Calculated properties

GeSiTe3 (P-31m, #162), (10-12) face | r2SCAN+rVV10 | workfunction 4.84 eV
AlB2-type MnB2, (11-23) face | DFT-r2SCAN | workfunction 4.70 eV [observed: MnB2 (P6/mmm): work function = 4.13 eV (298 K)]
Na2N2F (R-3m, #166), (10-14) face | r2SCAN+rVV10 | workfunction 1.24 eV
Mn4Fe2Ga3 (C2/m, #12), (100) face | DFT-r2SCAN | workfunction 4.23 eV
α-ZrSi (Pnma, #62), (110) face | DFT-r2SCAN | workfunction 3.67 eV
Li6Au (Cmcm, #63), (110) face | DFT-PBEsol | workfunction 2.81 eV
Ti4TaOs (P3m1), (11-20) surface | DFT-r2SCAN | workfunction 4.31 eV
YHf5N6 (C2/m, #12), (131) face | DFT-r2SCAN | workfunction 1.89 eV
MgPt3Ga3 (R3m, #160), (11-20) face | DFT-r2SCAN | workfunction 4.51 eV
Sc2GeS (I41/amd, #141), (001) face | DFT-r2SCAN | workfunction 4.15 eV
Ta3W2 (I4/mmm, #139), (107) face | r2SCAN+rVV10 | workfunction 4.59 eV
SrPd3Zn2 (P6/mmm), (11-20) surface | DFT-r2SCAN | workfunction 3.66 eV
Ta2MnAl3 (R-3m, #166), (12-32) face | DFT-r2SCAN | workfunction 4.21 eV
NiAs-type PtSn (P63/mmc, #194), (20-21) face | DFT-r2SCAN | workfunction 4.57 eV
Sc4GaS3 (R-3m), (01-18) surface | DFT-r2SCAN | workfunction 3.10 eV
Ti4Al5 (I4/mmm, #139), (100) face | DFT-r2SCAN | workfunction 3.85 eV
TiWN2 (P4/mmm, #123), (110) face | DFT-r2SCAN | workfunction 3.27 eV
Mg5In3 (Cmmm), (221) surface | r2SCAN+rVV10 | workfunction 3.86 eV
Li2PdIn (F-43m, #216), (210) face | r2SCAN+rVV10 | workfunction 3.52 eV
TiPt8 (I4/mmm, #139), (411) face | DFT-r2SCAN | workfunction 5.29 eV
Ti3N2 (R-3c), (11-20) surface | DFT-PBEsol | workfunction 3.26 eV
W5Ge3 (I4/mcm, #140), (112) face | DFT-r2SCAN | workfunction 4.28 eV
Tb4N3 (I4/mmm, #139), (101) face | DFT-r2SCAN | workfunction 2.50 eV
CaNbO3 (Pnma), (120) surface | DFT-r2SCAN | workfunction 2.51 eV